Within rev-vdW-DF2, Al(Me-amd)(C2H5)2 adsorbed on Al/Cu-terminated η2-CuAl(001) (axes b < c < a) (Me-amd: N,N'-dimethylacetamidinate) (remark: this method missed its lab check on binding energies) is found to have a harmonic free energy of adsorption at 10 Pa (200 °C) of -0.13 eV, a harmonic free energy of adsorption at 10 Pa (300 °C) of 0.24 eV and a harmonic free energy of adsorption at 10 Pa (400 °C) of 0.60 eV. NiCp(NO) adsorbed on Al-terminated Ni2Al3(10-11) was studied in rev-vdW-DF2 (remark: this method missed its lab check on binding energies; some starts fell apart, so it may be short-lived), where its harmonic free energy of adsorption at 10 Pa (200 °C) equals -1.95 eV, its harmonic free energy of adsorption at 10 Pa (300 °C) equals -1.68 eV and its harmonic free energy of adsorption at 10 Pa (400 °C) equals -1.41 eV. the CH$_3$CHNH adsorbate on Pt(111) was studied in rev-vdW-DF2 (remark: this method missed its lab check on binding energies), where its harmonic free energy of adsorption at 10 Pa (200 °C) equals -0.08 eV, its harmonic free energy of adsorption at 10 Pa (300 °C) equals 0.20 eV and its harmonic free energy of adsorption at 10 Pa (400 °C) equals 0.48 eV. the cyclo-C(CH$_2$)CHCHCHCH adsorption structure on Ir(100) was studied in RPBE//rev-vdW-DF2 (remark: the same calculation in rev-vdW-DF2 missed its lab check on binding energies), where its harmonic free energy of adsorption at 10 Pa (200 °C) equals -1.19 eV, its harmonic free energy of adsorption at 10 Pa (300 °C) equals -0.89 eV and its harmonic free energy of adsorption at 10 Pa (400 °C) equals -0.59 eV. Hacac adsorbed on Al/Cu-terminated θ-CuAl2(101) (Hacac: acetylacetone (enol)) was studied in r²SCAN+rVV10//rev-vdW-DF2 (remark: the same calculation in rev-vdW-DF2 missed its lab check on binding energies), where its harmonic free energy of adsorption at 10 Pa (200 °C) equals 0.01 eV, its harmonic free energy of adsorption at 10 Pa (300 °C) equals 0.30 eV and its harmonic free energy of adsorption at 10 Pa (400 °C) equals 0.59 eV. Within optB88-vdW//rev-vdW-DF2, CH2CHCCH adsorbed on Rh(100) (remark: the same calculation in rev-vdW-DF2 missed its lab check on binding energies) is found to have a harmonic free energy of adsorption at 10 Pa (200 °C) of -2.50 eV, a harmonic free energy of adsorption at 10 Pa (300 °C) of -2.20 eV and a harmonic free energy of adsorption at 10 Pa (400 °C) of -1.90 eV. AlF$_3$ on Al-terminated ZrAl$_3$(110) with the ZrAl₃-type (D0₂₃) structure was studied in rev-vdW-DF2 (remark: this method missed its lab check on binding energies), where its harmonic free energy of adsorption at 10 Pa (200 °C) equals -1.02 eV, its harmonic free energy of adsorption at 10 Pa (300 °C) equals -0.77 eV and its harmonic free energy of adsorption at 10 Pa (400 °C) equals -0.52 eV. AlH2(CH3) adsorbed on Al-terminated NiAl(100) was studied in optB88-vdW//rev-vdW-DF2 (remark: the same calculation in rev-vdW-DF2 missed its lab check on binding energies), where its harmonic free energy of adsorption at 10 Pa (200 °C) equals -1.44 eV, its harmonic free energy of adsorption at 10 Pa (300 °C) equals -1.19 eV and its harmonic free energy of adsorption at 10 Pa (400 °C) equals -0.93 eV.